Simulation summary

We ran r²SCAN on Al4Au3Ca2Pt3 (#65) and found that its theoretical density is 10.23 g/cm3, its nearest-neighbor distance averaged over all atoms is 2.689 angstrom, its a-axis length is 5.656 angstrom, its cell length b is 9.769 angstrom, its length of lattice vector c is 8.018 angstrom and its Pt–neighbour distance averaged over the 8 closest atoms is 2.701 angstrom. When CsRbSb2STe3 (P1) is calculated with r²SCAN, the theoretical density is 4.211 g/cm3, the nearest-neighbor distance averaged over all atoms is 2.856 angstrom, the a-axis length is 6.853 angstrom, the cell length b is 7.277 angstrom, the length of lattice vector c is 7.611 angstrom and the Rb–neighbour distance averaged over the 2 closest atoms is 3.513 angstrom. We ran r²SCAN on Sr2RhGaN (P4/mmm) and found that its theoretical density is 5.412 g/cm3, its nearest-neighbor distance averaged over all atoms is 2.502 angstrom, its a-axis length is 5.406 angstrom, its length of lattice vector c is 3.799 angstrom and its average Rh-site bond length (2 nearest neighbors) is 1.899 angstrom. We ran HSE on AsMg2Na4Sb3Zn2 (#42) and found that its theoretical density is 3.706 g/cm3, its nearest-neighbor distance averaged over all atoms is 2.701 angstrom, its a-axis length is 9.199 angstrom, its cell length b is 10.12 angstrom, its length of lattice vector c is 13.70 angstrom and its As–neighbour distance averaged over the 8 closest atoms is 2.986 angstrom.